Simulation summary

Task: estimate the rev-vdW-DF2 result for TaCp adsorbed on Si-terminated TaSi2(10-12) precovered with 15.7 Si per nm² (in-plane cell area 1.53 nm²) (remark: the layer has a lower arrangement that the search missed; the layer is metastable).
Answer: minimum bond length from adsorbed-species tantalum to surface silicon 2.58 Å, maximum Ta-C bond length within the adsorbate 2.43 Å and length of the longest C-C bond within the adsorbed species 1.43 Å